rhombohedral Ca2BO3F (space group #167) by PET-OMat-S (machine-learned potential) → G_Hill 8.52 GPa, Young's modulus (Voigt–Reuss–Hill average) 24.25 GPa, elastic modulus C11 78.17 GPa, elastic modulus C12 39.69 GPa, elastic modulus C13 41.71 GPa, elastic modulus C33 69.35 GPa
trigonal Cd3Mg3SSe5 (space group #156) by PET-OMat-S+D3(BJ) (machine-learned potential) → G_Hill 14.73 GPa, Young's modulus (Voigt–Reuss–Hill average) 40.25 GPa, elastic modulus C11 71.00 GPa, elastic modulus C12 43.84 GPa, elastic modulus C13 36.11 GPa, elastic modulus C33 77.65 GPa
orthorhombic CoZnAl2 (space group #63) by MACE-MPA-0 (machine-learned potential) → G_Hill 53.50 GPa, Young's modulus (Voigt–Reuss–Hill average) 138.0 GPa, Poisson's ratio (Hill) 0.290, longitudinal sound velocity vl (polycrystalline) 5.807 km/s, polycrystalline shear wave velocity 3.160 km/s, Debye characteristic temperature from elastic data 437.4 K
monoclinic Pb6CdSnTe8 (space group #10) by SevenNet-0 (machine-learned potential) → G_Hill 18.17 GPa, Young's modulus (Voigt–Reuss–Hill average) 46.88 GPa, Poisson's ratio (Hill) 0.290, longitudinal sound velocity vl (polycrystalline) 2.848 km/s, polycrystalline shear wave velocity 1.549 km/s, Debye characteristic temperature from elastic data 158.5 K
orthorhombic BeSiN2 (space group #29) by PET-MAD-S 1.6 (machine-learned potential) → G_Hill 161.7 GPa, Young's modulus (Voigt–Reuss–Hill average) 371.2 GPa, highest Γ-point phonon frequency of the simulation cell 1034 cm^-1, energy relative to the Pna21 ordering 107.6 meV atom⁻¹, Poisson's ratio (Hill) 0.148, longitudinal sound velocity vl (polycrystalline) 11.11 km/s
rhombohedral Al3Te2 (space group #166) by MACE-MPA-0 (machine-learned potential) → G_Hill 22.02 GPa, Young's modulus (Voigt–Reuss–Hill average) 56.14 GPa, elastic modulus C11 71.23 GPa, elastic modulus C12 19.86 GPa, elastic modulus C13 29.44 GPa, elastic modulus C33 74.97 GPa
hexagonal SrGa2As2 (space group #194), fixed SrGa2P2 cell by PET-OMat-S (machine-learned potential) → G_Hill 41.51 GPa, Young's modulus (Voigt–Reuss–Hill average) 105.2 GPa, elastic modulus C11 131.6 GPa, elastic modulus C12 49.75 GPa, elastic modulus C13 48.09 GPa, elastic modulus C33 125.2 GPa
Y2ScIrIn3Sn2 (space group Amm2) by SevenNet-0 (machine-learned potential) (remark: doubtful: it relaxed to a cell whose proportions differ from the given one's by over 8%) → G_Hill 9.47 GPa, Young's modulus (Voigt–Reuss–Hill average) 26.97 GPa, Poisson's ratio (Hill) 0.424, longitudinal sound velocity vl (polycrystalline) 3.087 km/s, polycrystalline shear wave velocity 1.122 km/s, Debye characteristic temperature from elastic data 130.7 K
triclinic Mg3CuTi4N8 (space group #1) by PET-MAD-S 1.6 (machine-learned potential) → G_Hill 81.72 GPa, Young's modulus (Voigt–Reuss–Hill average) 210.3 GPa, Poisson's ratio (Hill) 0.287, longitudinal sound velocity vl (polycrystalline) 8.224 km/s, polycrystalline shear wave velocity 4.495 km/s, Debye characteristic temperature from elastic data 665.3 K
Mg2TaPt4Si3 (space group P-4m2) by r²SCAN → G_Hill 35.21 GPa, Young's modulus (Voigt–Reuss–Hill average) 98.61 GPa, elastic modulus C11 196.3 GPa, elastic modulus C12 137.7 GPa, elastic modulus C13 136.8 GPa, elastic modulus C33 289.8 GPa
monoclinic TiWO5 (space group #8) by PET-OMat-S (machine-learned potential) → G_Hill 58.14 GPa, Young's modulus (Voigt–Reuss–Hill average) 155.3 GPa, Poisson's ratio (Hill) 0.335, longitudinal sound velocity vl (polycrystalline) 6.565 km/s, polycrystalline shear wave velocity 3.267 km/s, Debye characteristic temperature from elastic data 457.5 K
tetragonal LiCu2SbS4 (space group #121) by PET-MAD-S 1.6 (machine-learned potential) → G_Hill 23.42 GPa, Young's modulus (Voigt–Reuss–Hill average) 61.75 GPa, elastic modulus C11 72.81 GPa, elastic modulus C12 45.41 GPa, elastic modulus C13 48.66 GPa, elastic modulus C33 80.54 GPa
Lu2Si2S7 (space group C2/m) by r²SCAN → G_Hill 30.14 GPa, Young's modulus (Voigt–Reuss–Hill average) 78.56 GPa, Poisson's ratio (Hill) 0.303, longitudinal sound velocity vl (polycrystalline) 5.147 km/s, polycrystalline shear wave velocity 2.736 km/s
orthorhombic Nb4RhCu (space group #65) by PET-MAD-S 1.6 (machine-learned potential) → G_Hill 50.41 GPa, Young's modulus (Voigt–Reuss–Hill average) 138.2 GPa, Poisson's ratio (Hill) 0.371, longitudinal sound velocity vl (polycrystalline) 5.212 km/s, polycrystalline shear wave velocity 2.362 km/s, Debye characteristic temperature from elastic data 311.6 K
Ti2MnNi2CoAl2 (space group P-4m2) by PET-OMat-S (machine-learned potential) → G_Hill 79.95 GPa, Young's modulus (Voigt–Reuss–Hill average) 207.7 GPa, elastic modulus C11 290.6 GPa, elastic modulus C12 88.60 GPa, elastic modulus C13 135.5 GPa, elastic modulus C33 246.4 GPa
tetragonal WMnAs (space group #129) by PET-OMat-S (machine-learned potential) (remark: not the ground state) → G_Hill 20.37 GPa, Young's modulus (Voigt–Reuss–Hill average) 57.63 GPa, elastic modulus C11 114.2 GPa, elastic modulus C12 105.8 GPa, elastic modulus C13 89.38 GPa, elastic modulus C33 256.7 GPa